[r2SCAN] CsCu3TiSe4 in P21/m: density ρ = 5.08 g/cc, decomposition energy (negative if stable) = -15 meV/atom, cohesive energy Ec = 3.90 eV/atom
[r²SCAN+rVV10] TlBi2Te in P4/mmm: density ρ = 9.44 g/cc, decomposition energy (negative if stable) = 135 meV/atom, cohesive energy Ec = 2.56 eV/atom, N(EF) = 0.62 per eV per atom
[r2SCAN] D03 Fe3Si: density ρ = 7.31 g/cc, decomposition energy (negative if stable) = 15 meV/atom, cohesive energy Ec = 4.87 eV/atom, N(EF) = 0.69 per eV per atom; vs experiment: density = 7.191 g/cm³ (single crystal, 293 K)
[r²SCAN+rVV10] nickel bismuth telluride Ni2BiTe in P-6m2, #187: density ρ = 10.22 g/cc, decomposition energy (negative if stable) = 26 meV/atom, cohesive energy Ec = 3.82 eV/atom, N(EF) = 0.62 per eV per atom
[r2SCAN] nickel aluminum oxide NiAlO3 in P-1, #2: density ρ = 5.03 g/cc, decomposition energy (negative if stable) = 76 meV/atom, cohesive energy Ec = 5.47 eV/atom
[r2SCAN] vanadium tungsten silicide V3W3Si2 in R32, #155: density ρ = 11.49 g/cc, decomposition energy (negative if stable) = -10 meV/atom, cohesive energy Ec = 6.31 eV/atom, N(EF) = 0.37 per eV per atom
[r²SCAN+rVV10] scandium indium sulfide Sc3InS6 in C2/c, #15: density ρ = 3.40 g/cc, decomposition energy (negative if stable) = 43 meV/atom, cohesive energy Ec = 5.19 eV/atom
[r2SCAN] V4BC2 in Cmcm, #63: density ρ = 5.76 g/cc, decomposition energy (negative if stable) = 52 meV/atom, cohesive energy Ec = 6.38 eV/atom, N(EF) = 0.45 per eV per atom